First-principles data

formula  space group  system  theory  remark  result
amorphous In-Ga-Zn oxide (In:Ga:Zn = 1:4:1)  -  O atom (bonded to 1 In and 2 Ga at 1.87 to 2.24 Å), defect-free, quenched sample 2  LAK on r²SCAN geometries  such values missed their lab check; a learned potential made the glass  ¹⁷O QCC (C_Q) 4.39 MHz
Si(111), with one Cl on each top Si atom, after replacing 2.6 Cl per nm² by F  -  1.15 nm² cell  r²SCAN+rVV10  from a provisional projection  back-bond strength as mean ICOHP before modification, Si–Si bonds that stay intact at surface Si bonding to 1 added F -5.52 eV; bond-averaged ICOHP for intact back bonds from surface Si with 1 added F to neighboring Si, after modification -5.66 eV
clean (100) facet of TiN  -  ordered monolayer of the thiol C4H10S (R-SH → RS* + ½ H2, R = butyl), areal density 3.2 nm⁻², 2-molecule supercell  optB88-vdW on rev-vdW-DF2 geometries  not checked against measurements  per-molecule reaction energy ΔEr (from the uncoated surface and gaseous reactant, ΔEr < 0 favorable) -1.66 eV
clean Cu(111) compared with amorphous Ta₂O₅ with an OH density of 4.7 nm⁻²  -  initial uptake of tetrakis(tert-butoxo)hafnium with no inhibitor, precursor partial pressure 10 Pa  transition-state theory on optB88-vdW//r²SCAN+rVV10 (no better than guessing on published processes)  r2SCAN+rVV10 missed its lab check on sticking probabilities; first steps on ideal surfaces, not a film's selectivity; one patch of a glass that a learned potential made; the slab has a lower form; this approach missed its lab check on selectivity; uptake on Ta2O5 may be too high  log10[uptake rate on Cu(111) / uptake rate on Ta₂O₅] at 150 °C -0.5
hydroxylated m-ZrO₂(1̄11) with 4.5 bridging OH/nm²  -  reaction O-H* + HfCl4 → O-HfCl3* + HCl at a full inhibitor layer of bis(dimethylamino)dimethylsilane (bound by SiMe2(NMe2)2 + H* → SiC4H12N* + C2H7N; 2.3 per nm²), at a gas pressure of 10 Pa, in a 1.33 nm² simulation cell  transition-state theory on optB88-vdW//r²SCAN+rVV10  not checked against measurements; a higher saddle may lie on the way; from a constrained structure, not a true saddle; other bonds change too; the reference layer relaxed to a lower form; the true top may be higher; with estimated vibrations  log10 of the site-normalized net reaction rate in s⁻¹ at 150 °C, with competing channels neglected -28.9; log10 of the site-normalized net reaction rate in s⁻¹ at 250 °C, with competing channels neglected -23.5; log10 of the site-normalized net reaction rate in s⁻¹ at 350 °C, with competing channels neglected -19.7
IrAl  Pm-3m  H trapped at a vacancy of Al  PBEsol on rescaled r²SCAN geometries  not checked against measurements; the real crystal is probably full of vacancies, unlike this ideal one  log₁₀(N_vac/N_host) for a trapped H fraction of 0.5 at T = 100 °C -14.3; log₁₀(N_vac/N_host) for a trapped H fraction of 0.5 at T = 400 °C -8.4; log₁₀(N_vac/N_host) for a trapped H fraction of 0.5 at T = 800 °C -5.7
low-density amorphous structure of InGaZnO₄ at 5.24 grams per cubic centimetre  -  In atom (bonded to 6 O; 3.07 Å from the defect) at interstitial H (charge -1; as H on metal; nearest metals Zn at 1.7 Å, Zn at 1.8 Å, In at 3.1 Å, In at 3.4 Å and Zn at 3.7 Å)  HSE06 on r²SCAN geometries  such values missed their lab check, which had only other elements; a learned potential made the glass; the structure isn't a minimum in HSE06; usually not the lowest form at this charge; includes a lasting rearrangement of the glass  ¹¹⁵In nuclear quadrupole coupling constant (C_Q) -157 MHz
Mo(110) under 1.5% of biaxial tension  -  -  r²SCAN+rVV10  -  Ed − EF (outermost-layer Mo atoms) -0.20 eV
amorphous Ga-Zn-O with Ga:Zn = 5:1  -  Ga atom (bonded to 4 O; 3.76 Å from the defect) at interstitial H (charge -1; as a hydroxyl; nearest metals Ga at 2.5 Å, Ga at 2.6 Å, Ga at 2.6 Å, Ga at 2.7 Å and Ga at 2.8 Å)  DFT (r2SCAN)  such values missed their lab check; a learned potential made the glass; metals trap two of the electrons, and in HSE06 such forms are almost never as stable as charge +1  ⁷¹Ga C_Q -24.8 MHz; quadrupolar asymmetry parameter ηQ 0.37
adsorbed CH₃C on the (110) surface of tungsten  -  surface cell area 1.14 nm²  rev-vdW-DF2  -  work function at a coverage of 0.9 per nm² 4.79 eV; average net Bader charge on each adsorbate at 0.9 nm^-2 -0.93 e; work function at a coverage of 3.5 per nm² 4.29 eV; average net Bader charge on each adsorbate at 3.5 nm^-2 -0.97 e; work function at a coverage of 5.3 per nm² 4.11 eV; average net Bader charge on each adsorbate at 5.3 nm^-2 -0.93 e
rutile titanium(IV) oxide  -  Ti vacancy, charge -1, spin 1/2, about C1 symmetry, nucleus: O with 1 O at 1.30 Å and 1 Ti at 2.24 Å, part of the defect and with the most spin  r²SCAN on HSE06 geometries  this charge is never the stable one; the state is in doubt  ¹⁷O quadrupole coupling constant 15.3 MHz; integrated spin magnetization in the atom's Voronoi volume 0.537 electrons
B4 zinc monoxide  -  vacancy-assisted diffusion of substitutional In on Zn sites, path: the lowest for long-range travel within one plane, charge -1  DFT (PBEsol)  a rival form or path lies close; not checked against measurements  lowest principal value of the migration dipole tensor, P_saddle − ⟨P_ground⟩ with the ground state averaged over its orientations (positive when it dilates the lattice) -2.1 eV; second-largest eigenvalue of the migration dipole tensor P_sad − ⟨Pgs⟩, ground state averaged over its orientations, positive sign for dilation 0.5 eV; largest eigenvalue of ΔPij = Pij(saddle) − ⟨Pij(ground state)⟩ averaged over orientations (positive for lattice expansion) 5.8 eV
I-covered Cu(111) at a coverage of 6.1 I atoms/nm², starting from the clean surface  -  0.66 nm² surface cell  r²SCAN+rVV10  this method missed its lab check on level shifts  WF 4.72 eV; work function change relative to the unmodified surface -0.23 eV
diamond (carbon)  -  substitutional Cu dopant, spin state with total moment 2 μB for defect charge -1 and 1 μB for defect charge -2  hybrid DFT (HSE06)  -  generalized coordinate change ΔQ, charge states -1/-2 0.74 amu^½ Å; largest shift in atomic position between the relaxed -1 and -2 charge states 0.07 angstrom
pre-reaction complex of the gas-phase ligand exchange TaI₅ + AlCl₃ → TaClI₄ + AlCl₂I  -  in the singlet electronic state  ωB97X-D3(BJ)  -  Al-I internuclear distance for the bond formed in going from reactants to products 2.67 angstrom; aluminum-iodine bond order from Mayer analysis for the bond that the reaction forms 0.61
HfZrO4  P21  Y on Hf's site, an ordered alloy  DD-RSH-CAM  this method missed its lab check  transition level (1-/1+) above Ev 1.51 eV; transition level (1-/1+) below Ec 5.23 eV